* tetragonal (P42/nmc) ZrO2 with Ba on 3.12% of the cation sites and compensating vacancies on 1.56% of the O sites, clamped to the polar phase's (111) plane at +3% biaxial strain, in its own lowest orientation, one quasi-random Zr31BaO63 cell: r2SCAN+rVV10 (remark: the tetragonal cell is distorted, and is tetragonal only on average) effective coordination number of Ba 7.5, mean bond length of Ba 2.625 Å, effective coordination number of Zr 6.3, mean bond length of Zr 2.143 Å, effective coordination number of O 3.2, mean bond length of O 2.148 Å
* tetragonal (P42/nmc) Hf0.5Zr0.5O2 with Ba on 6.25% of the cation sites and compensating vacancies on 3.12% of the O sites, clamped to the polar phase's (111) plane at -2% biaxial strain, in its own lowest orientation, one quasi-random Hf15Zr15Ba2O62 cell: r2SCAN+rVV10 (remark: the tetragonal cell is distorted, and is tetragonal only on average) effective coordination number of Ba 7.6, mean bond length of Ba 2.609 Å, effective coordination number of Hf 6.4, mean bond length of Hf 2.116 Å, effective coordination number of Zr 6.7, mean bond length of Zr 2.145 Å
* polar orthorhombic (Pca21) Hf₀.₅Zr₀.₅O₂ with Ba on 3.12% of the cation sites and compensating vacancies on 1.56% of the O sites, (001) film at +1% biaxial strain, one quasi-random Zr16Hf15BaO63 cell: r2SCAN+rVV10 effective coordination number of Ba 7.0, mean bond length of Ba 2.606 Å, effective coordination number of Hf 6.6, mean bond length of Hf 2.135 Å, effective coordination number of Zr 6.6, mean bond length of Zr 2.150 Å
* charge-compensated Ba-doped tetragonal HfO₂ (P42/nmc) with Ba on 3.12% of cation sites and vacancies on 1.56% of O sites, clamped to the polar phase's (001) plane at +1% biaxial strain, in its own lowest orientation, one quasi-random Hf31BaO63 cell: r2SCAN+rVV10 (remark: the tetragonal cell is distorted, and is tetragonal only on average) effective coordination number of Ba 8.1, mean bond length of Ba 2.647 Å, effective coordination number of Hf 6.5, mean bond length of Hf 2.134 Å, effective coordination number of O 3.2, mean bond length of O 2.138 Å
* polar orthorhombic (Pca21) ZrO₂ with Ba on 6.25% of the cation sites and compensating vacancies on 3.12% of the O sites, (111) film at +2% biaxial strain, one quasi-random Zr30Ba2O62 cell: r2SCAN+rVV10 (remark: the polar phase is strongly distorted) effective coordination number of Ba 7.3, mean bond length of Ba 2.644 Å, effective coordination number of Zr 6.4, mean bond length of Zr 2.142 Å, effective coordination number of O 3.2, mean bond length of O 2.145 Å
* polar orthorhombic (Pca21) HfO₂ with Ba on 3.12% of the cation sites and compensating vacancies on 1.56% of the O sites, stress-free, one quasi-random Hf31BaO63 cell: r2SCAN+rVV10 effective coordination number of Ba 6.9, mean bond length of Ba 2.589 Å, effective coordination number of Hf 6.7, mean bond length of Hf 2.129 Å, effective coordination number of O 3.3, mean bond length of O 2.129 Å